First-principles data

Within PBE, titanium hafnium tantalum silicide (TiHf2TaSi4) [Pmmm, No. 47] is found to have a D(E) averaged from about 0.2 eV below to about 0.2 eV above EF of 0.548 states/eV per atom.